{"compound": "Ag3Cu3Sn2", "space_group": "Pm, monoclinic", "method": "WC", "density of states within about 0.2 eV of the Fermi level [states/eV per atom]": 0.260}
{"compound": "ordered Ni2Ge0.5Si0.5", "space_group": "P-6m2, hexagonal", "method": "r²SCAN", "density of states within about 0.2 eV of the Fermi level [states/eV per atom]": 0.567}
{"compound": "Ca2FeO3Cl", "system": "sheet", "method": "PW91", "density of states within about 0.2 eV of the Fermi level [states/eV per atom]": 0.296, "spin polarisation near the Fermi level [%]": -70.58, "largest spin moment on one atom [μB]": 3.551}
{"compound": "fluorite-type CoSi2", "space_group": "Fm-3m", "method": "WC", "density of states within about 0.2 eV of the Fermi level [states/eV per atom]": 0.344, "mean Fermi velocity [10⁵ m/s]": 7.521}
{"compound": "Ag4Cu3In3", "space_group": "Amm2, orthorhombic", "system": "at 20 GPa", "method": "PW91", "density of states within about 0.2 eV of the Fermi level [states/eV per atom]": 0.246}
{"compound": "Cr3Ge", "space_group": "Pm-3n, cubic", "method": "PBEsol", "density of states within about 0.2 eV of the Fermi level [states/eV per atom]": 0.744}
{"compound": "BaCd4La", "space_group": "F-43m, cubic", "system": "-0.75% uniaxial strain along [001]", "method": "PBEsol", "density of states within about 0.2 eV of the Fermi level [states/eV per atom]": 0.683, "energy relative to the unstrained cell [meV/atom]": 0.377, "uniaxial stress, positive in tension [GPa]": -0.472}
{"compound": "RhPt", "space_group": "R-3m", "system": "+0.8% biaxial strain in the (0001) plane", "method": "PBEsol", "density of states within about 0.2 eV of the Fermi level [states/eV per atom]": 1.664, "mean Fermi velocity [10⁵ m/s]": 4.305, "energy relative to the unstrained cell [meV/atom]": 2.513, "mean in-plane stress, positive in tension [GPa]": 3.899}